{"formula": "gaseous ScMe2(OH)", "case": "name: hydroxodimethylscandium", "xc": "ωB97X-D3(BJ)", "Hirshfeld charge on Sc [e]": 0.82, "Hirshfeld charge per methyl ligand [e]": -0.28, "net Hirshfeld charge of the hydroxide ligand [e]": -0.27}
{"formula": "gaseous Sc(SiMe3)Cl2⁺", "case": "doublet, rearranged, cation of: dichloro(trimethylsilyl)scandium", "xc": "ωB97X-D3(BJ)", "Hirshfeld charge on Sc [e]": 0.65, "partial charge per Cl atom (Hirshfeld) [e]": -0.17, "Hirshfeld atomic spin population of scandium": 0.36, "integrated spin density on each Cl atom (Hirshfeld partitioning)": 0.01}
{"formula": "gaseous ScCp", "case": "name: (cyclopentadienyl)scandium", "xc": "ωB97X-D3(BJ)", "Hirshfeld charge on Sc [e]": 0.21, "cyclopentadienyl Hirshfeld charge q(Cp) [e]": -0.21, "Hirshfeld atomic spin population of scandium": 1.82, "total Hirshfeld spin population of the C5H5 fragment": 0.18}
{"formula": "gaseous ScCl3(C2H4)⁻", "case": "doublet, anion of: trichloro(ethylene)scandium", "xc": "ωB97X-D3(BJ)", "Hirshfeld charge on Sc [e]": 0.33, "least positive Hirshfeld partial charge among the chlorine atoms [e]": -0.39, "most positive chlorine Hirshfeld atomic charge [e]": -0.37, "Hirshfeld fragment charge q(C2H4) [e]": -0.21, "Hirshfeld atomic spin population of scandium": 0.36, "lowest Hirshfeld spin population on a single Cl atom": 0.01}